Computed values

[LC-ωPBE-D3(BJ)/SMD//B3LYP-D4] the aqueous oxidation of the Ge-Ge bond of Ge(GeH3)(OH)2-GeH3 (a cluster model of germanium) by H2SO5, 3 further explicit waters, etchant at 1 mol/L, its parts already together, multistep oxidation (remark: this method missed its lab check): ΔG(separated reactants → reactant complex) at 25 °C = -1.6 kJ/mol, free energy of the adduct intermediate relative to the isolated reactants at 25 °C = 23.0 kJ/mol, Gibbs energy of the second transition state relative to the separated reactants (2 Ge-O bonds form, Ge-Ge breaks, O-O breaks and 2 H transfers, 25 °C) = 123.9 kJ/mol, Gibbs energy ΔG of the post-reactive complex relative to the reactants at infinite separation (25 °C) = -396.5 kJ/mol
[RPBE] W diffusion along the coincidence interface between Ru (0001) and the N-terminated (111) face of TiN, 16:13 heterointerface supercell, azimuthal angle 13.9°, misfit strain of 0.3% and 0.3% accommodated in TiN (remark: the same calculation in r2SCAN missed its lab check; an idealized interface): E_seg relative to the most stable bulk Ru site (negative = bound) = -0.86 eV
[r2SCAN+rVV10] SnS-type monolayer of SnSiS₂ (Si and S above, Sn and S below), coherent polarization switching at fixed lattice, s = path length over all atoms (remark: not checked against measurements): metal-atom polar displacement along the armchair axis (s = 2.71 Å) = -0.18 Å, metal-atom polar displacement along the armchair axis (s = 3.26 Å) = -0.54 Å, metal-atom polar displacement along the armchair axis (s = 3.61 Å) = -0.72 Å
[HISS] Si dangling bond (backed by one Ge, one O and one Si) with Sb in place of the Si near the interface of SiO2 on Si0.5Ge0.5(001) strained to Si, 0.7 Å from interface 2 on the Si₀.₅Ge₀.₅ side (remark: one site in one model; one charge is only metastable; the same calculation in HSE06 missed its lab check): ε(0/-1) − E_VBM, Si₀.₅Ge₀.₅ = 2.15 eV, ε(0/-2) − E_VBM, Si₀.₅Ge₀.₅ = 1.90 eV, ε(-1/-2) − E_VBM, Si₀.₅Ge₀.₅ = 1.66 eV
[HSE06 ΔSCF on r2SCAN+rVV10 geometries] hydroxylated monoclinic HfO2(-111), with 2.3 terminal OH, 2.3 bridging OH and 2.3 H2O per nm², C atom (in C4F5; bonded to 2 C and F; C-C 1.33 to 1.43 Å, C-F 1.36 Å) of reacted hexafluorobutadiene (split into F (on Hf) and C4F5 (on O)), coverage 0.76 per nm² (remark: not checked against measurements; other products may be lower): core-level shift of C 1s relative to C bonded to 2 C and F in gaseous C₄F₆ = -1.95 eV
[rev-vdW-DF2] hydroxylated α-cristobalite SiO₂(101) (single silanols, 4.9 OH/nm²), band of the symmetric C-H stretch of CH3 bonded to C (one mode per cell) at the reacting site before the step O-Ru(EtCp)* + N2H4 → O-Ru(NHNH2)* + EtCpH (earlier: Ru(EtCp)(dmpd) binds at O-H and loses dmpd as Hdmpd; dmpd = 2,4-dimethylpentadienyl), 1.6 nm² surface cell (remark: not checked against measurements): per-cell infrared absorption intensity for light polarized normal to the surface = 0.9 km/mol
[DFT-LDA] polar orthorhombic (Pca21) Hf₀.₅Zr₀.₅O₂ with Lu on 6.25% of the cation sites and compensating vacancies on 1.56% of the O sites, ε = +2% (biaxial), (111) film, Hf₁₅Zr₁₅Lu₂O₆₃ SQS supercell, uniform P reversal along the tetragonal-mediated path (remark: the same calculation in r2SCAN+rVV10 missed its lab check; real films switch at far lower fields): homogeneous-switching coercive field from the path's steepest slope, forward = 7.1 MV/cm, intrinsic coercive field for backward switching, from the steepest slope of the energy path = 7.8 MV/cm
[r2SCAN ΔSCF on r2SCAN+rVV10 geometries] hydroxylated anatase TiO2(001), with 4.7 terminal OH per nm², C atom (bonded to 3 H and C) of intact adsorbed EtCOOH, coverage 0.78 per nm² (remark: the real surface's full reconstruction is left out): C 1s BE (vs. E_vac of the adsorbate-free surface, one-point calibration to experiment) = 290.36 eV
[r2SCAN on HSE06 geometries] monoclinic ZrO2 (P21/c), In on Zr's site, charge +1, spin 1, about C1 symmetry, nucleus: O with 2 Zr at 2.17 to 2.32 Å and 1 In at 2.21 Å, with the most spin (remark: a lower, rearranged state exists): ¹⁷O quadrupole coupling constant = -11.9 MHz, local spin population from Voronoi analysis = 0.747 electrons
[r2SCAN on r2SCAN+rVV10 geometries] hydroxylated hexagonal La₂O₃(0001) with a surface OH concentration of 10.0 × 10¹⁴ cm⁻², Zr atom (in C6H18N3Zr; bonded to 3 N, and to 3 O of the surface) of the adsorbed product of the step O-H* + Zr(NMe2)4 → O-Zr(NMe2)3* + HNMe2, adsorbed at an areal density of 0.83/nm² (remark: one of several forms of this termination; the surface is metastable, as it has a lower form; the product may have lower forms): ground-state partial charge on Zr from Bader analysis = 2.51 e
[r2SCAN+rVV10] freestanding (110)-oriented monoclinic Hf₀.₅Zr₀.₅O₂ (P21/c) thin film with a thickness of 8 cation layers, alternating Hf and Zr planes, 3 HF adsorbed per 38 Å² cell on each surface (remark: not checked against measurements; sensitive to the arrangement of H): mean QTAIM charge of the cations in cation plane 1 from the surface with the higher vacuum level = 2.71 e, mean QTAIM charge of the cations in cation plane 2 from the surface with the higher vacuum level = 2.68 e, mean QTAIM charge of the cations in cation plane 3 from the surface with the higher vacuum level = 2.67 e, mean QTAIM charge of the cations in cation plane 4 from the surface with the higher vacuum level = 2.67 e, mean QTAIM charge of the cations in cation plane 5 from the surface with the higher vacuum level = 2.67 e, mean QTAIM charge of the cations in cation plane 6 from the surface with the higher vacuum level = 2.66 e
[harmonic transition-state theory on rev-vdW-DF2] the reaction H2O* → OH* + H* on Rh(211) precovered with 1.7 (Cp) per nm², 1.78 nm² cell (remark: this method missed its lab check on clean surfaces' barriers; the search may have missed a lower arrangement of the layer; any barrier to entering the layer is left out): log10(sr) at 300 °C, with sr the reactive sticking coefficient without blocking by the layer = -2.4